DFT results

With DFT (r2SCAN), we obtain for NbZr4C2N3 (space group R3m) an enthalpy of formation of -1.45 eV atom⁻¹. Calculations on FePSe (space group P21/c) with DFT-PBEsol yield an enthalpy of formation of -0.51 eV atom⁻¹. With DFT (r2SCAN), we obtain for Sn2SeTe (space group I41/amd) an enthalpy of formation of -0.31 eV atom⁻¹. Calculations on Bi2Ba3 (space group P-3m1) with MACE-MPA-0 (machine-learned potential) yield an enthalpy of formation of -0.92 eV atom⁻¹.